Simulation summary

Q: What does r2SCAN give for the neutral Ni vacancy (V_Ni) (site 1 of 4) in tetragonal MoNi₉Ga₂ (space group P4/mmm) (relative to the pure elements, supercell of 48 atoms)?
A: The formation energy is 1.80 eV.